Simulation summary

| Crystal | Case | Method | Remark | PDOS of cation plane 1 at the Fermi level [per eV per cation] | PDOS of cation plane 2 at the Fermi level [per eV per cation] | PDOS of cation plane 3 at the Fermi level [per eV per cation] | PDOS of cation plane 4 at the Fermi level [per eV per cation] | PDOS of cation plane 5 at the Fermi level [per eV per cation] | PDOS of cation plane 6 at the Fermi level [per eV per cation] |
|---|---|---|---|---|---|---|---|---|---|
| shorted MIM capacitor with a wurtzite Al0.67Sc0.33N(0001) dielectric and Pt(111) electrodes | 8 cation planes thick, ordered alloy with zigzag chains of the rarer cation, fcc Pt strained to fit the film, abrupt single-domain model, polarized from bottom to top, with one N vacancy in the outermost layer at the bottom interface, one per 55 Å², neutral cell, planes counted from the interface that the polarization points away from | r²SCAN+rVV10 | not checked against measurements | 0.023 | 0.0033 | 0.00038 | 9.2e-05 | 0.00035 | 0.00074 |